First-principles data

a ferroelectric Pca2_1 Hf0.5Zr0.5O2(001) film sandwiched between W(110) electrodes under short-circuit conditions (8 cation planes thick, ordered alloy, bcc W strained to fit the film, abrupt single-domain model, polarization counted from cubic fluorite, with 1/2 O added for each outermost cation at its top interface, polarized away from the top interface) was studied in PBEsol with a finer k-mesh on r2SCAN+rVV10 geometries (remark: the same calculation in HSE06 missed its lab check), where its electron barrier Φe at the interface with negative bound polarization charge equals 1.42 eV, its Φn (P pointing toward the interface) equals 1.62 eV, its EF − EV at the interface that the polarisation points away from equals 2.62 eV and its Schottky barrier for holes ΦBp (P toward the contact) equals 2.42 eV.

Within scalar-relativistic r2SCAN, a free pair of neutral tantalum and osmium atoms (lowest electronic state found) is found to have an excitation energy from the lowest to the next electron configuration found at 1 Å of 0.23 eV, an excitation energy from the lowest to the next electron configuration found at 1.1 Å of 0.20 eV, an excitation energy from the lowest to the next electron configuration found at 1.2 Å of 0.03 eV, an excitation energy from the lowest to the next electron configuration found at 1.3 Å of 0.31 eV, an excitation energy from the lowest to the next electron configuration found at 1.4 Å of 0.61 eV and an excitation energy from the lowest to the next electron configuration found at 1.5 Å of 0.91 eV.

An ordered monolayer of the carboxylic acid C5H10O2 (R-COOH → RCOO* + H*, R = butyl, H* on a surface anion) on bare monoclinic ZrO2(-111) (2.25 molecules per nm², 1 per cell) was studied in r2SCAN+rVV10 on rev-vdW-DF2 geometries (remark: not checked against measurements), where its average reaction energy per adsorbate (uncoated surface and gas as reference, negative = favourable) equals -2.97 eV.

Within r2SCAN+rVV10 on rescaled rev-vdW-DF2 geometries, the (100) face of palladium with one iodine atom incorporated substitutionally in its first atomic layer (I relaxes off the site) (remark: the same calculation in rev-vdW-DF2 missed its lab check on pure metals) is found to have an energy to replace one palladium atom with iodine, referred to gaseous HI less half a molecule of H2 and to solid palladium of -1.97 eV and a segregation energy ΔE_seg referenced to a like site 3.9 Å beneath the surface (negative values favour this site) of -2.26 eV.

Within r2SCAN-D4/SMD//B3LYP-D4, Si–O bond cleavage in the silicon oxynitride cluster model SiF3-OSi(NH2)3 by HF in aqueous solution (3 further explicit waters, etchant at 1 mol/L, associative path) (remark: this method missed its lab check) is found to have a relative Gibbs energy of the pre-reactive complex (25 °C, separated reactants as zero) of 3.7 kJ/mol, a ΔG(INT1, adduct) at 25 °C relative to separated reactants of -19.5 kJ/mol, a Gibbs free energy change from the isolated reactants to the second transition state (involving 2 H transfers) at 25 °C of -17.9 kJ/mol, a Gibbs free energy of the second intermediate (adduct) relative to the separated reactants at 25 °C of -32.9 kJ/mol, a G(TS3) − ΣG(isolated reactants) for Si–F bond making with H transfer at 25 °C of 0.3 kJ/mol and a Gibbs energy ΔG at 25 °C of the third intermediate (an adduct) referenced to infinitely separated reactants of -29.0 kJ/mol.

Within rev-vdW-DF2//r2SCAN+rVV10, tetrakis(ethylmethylamido)hafnium adsorbed on a full inhibitor layer of butylphosphonic acid (bound by BuPO3H2 → PC4H10O3* + ½ H2; 5.7 per nm²) on bare Ru(0001) slab (1.57 nm² cell) (remark: not checked against measurements; the reference layer relaxed to a lower form) is found to have an adsorption energy for molecular (undissociated) adsorption, negative if favorable of -0.59 eV.

*AlH3Cl → *AlH2Cl + *H on Al3Ta(110) (Al-terminated) was studied in harmonic transition-state theory on RPBE//rev-vdW-DF2, where its log10 of the forward rate constant in s⁻¹ at 200 °C equals 12.1, its log10 of the forward rate constant in s⁻¹ at 300 °C equals 12.3, its log10 of the forward rate constant in s⁻¹ at 400 °C equals 12.5 and its common logarithm of the rate constant of the back reaction in s⁻¹ per site, at 300 °C and unit coverages equals 12.1.

Within r²SCAN, an O atom (bonded to 1 In, 1 Ga and 1 Zn; 3.62 Å from the defect) at interstitial H (charge +1; as a hydroxyl; nearest metals Zn at 2.3 Å, Zn at 2.4 Å, Zn at 2.5 Å, Zn at 2.6 Å and In at 2.7 Å) in non-crystalline In–Ga–Zn oxide with [In]:[Ga]:[Zn] = 1:1:4 (remark: not checked against measurements; a learned potential made the glass; without the cell's charged background, about 0.2 eV higher per unit of positive charge; with the core hole its sign may differ) is found to have an initial-state O 1s core-level binding energy shift relative to the O average in the defect-free film of 0.02 eV and an initial-state O 1s core-level binding energy shift relative to the same atom in the defect-free structure of 0.21 eV.

the reaction RhF(OH)(g) + e⁻ → RhF⁺(g) + OH⁻(g) + e⁻ was studied in B2GP-PLYP-D3(BJ)//ωB97X-D3(BJ) (remark: not checked against measurements), where its minimum energy thermochemically required for the reaction at 0 K equals 10.82 eV.

Within CCSD(T)//ωB97X-D3(BJ), the gas-phase dissociative ionization e⁻ + AlOCl → AlO + Cl⁺ + 2 e⁻ (remark: not checked against measurements) is found to have a minimum energy thermochemically required for the reaction at 0 K of 17.30 eV.

the surface reaction CHCHCC_ads → C2H2_ads + C2_ads over Mo(321) was studied in rev-vdW-DF2 (remark: this method missed its lab check), where its intrinsic activation energy of the surface step, from the adsorbed reactant equals 0.76 eV.

Within r²SCAN, the tetragonal (P42/nmc) phase of ZrO2 doped with Mn on 6.25% of cation sites, with 3.12% of the O sites vacant for charge compensation (stress-free, one quasi-random Zr30Mn2O62 cell) (remark: not checked against measurements) is found to have a smallest of the three pseudocubic lattice parameters of 5.097 Å, a second-longest pseudocubic lattice parameter of 5.099 Å and a max(apc, bpc, cpc) of 5.193 Å.

Within LDA, antipolar Pbca HfO2 co-doped with 12.5% La and 6.25% Ce on the cation sublattice and charge-compensated by 3.12% vacancies on the O sublattice (stress-free, one quasi-random Hf26La4Ce2O62 cell) (remark: not checked against measurements; the polar phase is strongly distorted) is found to have an E − E_Pca2_1 of 6.7 meV per formula unit.

The initial uptake of HfCl4 after the inhibitor 3-hexyne (100 Pa; a layer with a one-molecule gap in each cell wherever it stays) on amorphous MoO3 (a proxy for native Mo oxide) versus amorphous SiO2 at OH coverages of 4.1 and 4.1 nm⁻² respectively (precursor at 10 Pa) was studied in transition-state theory on rev-vdW-DF2//r2SCAN+rVV10 (no better than guessing on published processes) (remark: this method missed its lab check on sticking probabilities; first steps on ideal surfaces, not a film's selectivity; one patch of a glass that a learned potential made; the slab has a lower form; this approach missed its lab check on selectivity; uptake on oxidised Mo is rough), where its log10(rate on oxidised Mo / rate on SiO2) at 150 °C equals -0.1, its log10(rate on oxidised Mo / rate on SiO2) at 250 °C equals 0.0 and its log10(rate on oxidised Mo / rate on SiO2) at 350 °C equals 0.2.

An O atom (neighbours Zn at 1.88 Å (which has 4 O), Zn at 1.99 Å (4 O), Zn at 2.03 Å (4 O), Zn at 2.09 Å (4 O); 3.8 Å from the defect) at an O vacancy (charge 0; the missing O was bonded to 2 Ga and 2 Zn; nearest metals Ga at 1.4 Å, Ga at 1.6 Å, Zn at 2.1 Å, Zn at 2.5 Å and Zn at 3.3 Å) in amorphous In-Ga-Zn oxide (In:Ga:Zn = 1:3:6) (1 eV broadening, energy scale calibrated to ZnO's measured peak) was studied in LAK with a full core hole on r2SCAN geometries (remark: such values missed their lab check; a learned potential made the glass), where its oxygen K-edge photoabsorption onset (defined by σ reaching 0.25 Mb) equals 531.89 eV, its centroid energy of the O K-edge absorption spectrum between 528 and 548 eV equals 538.49 eV, its X-ray absorption peak energy Ep (O K edge, 1st of 2 peaks) equals 534.6 eV and its absorption peak position E_peak at the O K edge (peak 2 of 2) equals 542.3 eV.

polar orthorhombic (Pca21) Hf0.5Zr0.5O2 ((001) film at -3% biaxial strain, one quasi-random Hf16Zr16O64 cell, lowest unconstrained path found for polarization reversal in 32 formula units) was studied in GGA-PBEsol (remark: not checked against measurements; the path passes a structure below both polar states), where its ferroelectric switching energy barrier equals 24.4 meV per formula unit.